1. Hf2MoO4(PO4)2 (space group Pbcn): r²SCAN distance to the next valence band 0.00 eV
2. Cs2TeBr4Cl2 (space group #139): r2SCAN+rVV10 distance to the next valence band 0.83 eV
3. AuAsO2 (space group #5): r2SCAN+rVV10 distance to the next valence band 1.90 eV
4. Tl2ZnSnSe4 (space group #121): r2SCAN+rVV10 distance to the next valence band 0.87 eV
5. Na2TlYF8 (space group #47): r²SCAN distance to the next valence band 0.10 eV
6. CsRb2Np3O12 (space group #166): r²SCAN distance to the next valence band 0.19 eV
7. C8H11Cl2N3O4 (space group #2): r2SCAN+rVV10 distance to the next valence band 0.07 eV
8. LiMgIrH6 (space group #215): r²SCAN distance to the next valence band 0.00 eV